First-principles data

With r²SCAN, we obtain for the (010) surface of ZrCoSi [Pnma] (7.6 Å film) a density of states within about 0.2 eV of the Fermi energy of 0.784 states/eV per atom.

Calculations on distrontium divanadate(110) surface [C2/m] (5.9 Å film) with GGA-PBEsol yield an electron affinity of 2.94 eV.

Calculations on W$_{Nb}$ (site 3 of 3) in Ti$_2$Nb$_4$N$_3$ [Cm] (1 in 12) with rev-vdW-DF2 yield a density of states within about 0.4 eV of the Fermi energy of 0.412 states/eV per atom.

With HSE06, we obtain for the (100) surface of Ir2CoNi [I-4m2] (5.4 Å film) a density of states within about 0.2 eV of the Fermi energy of 0.433 states/eV per atom, a spin polarization ratio near the Fermi energy of 1.77 % and a maximum local spin moment of 2.248 μ_B.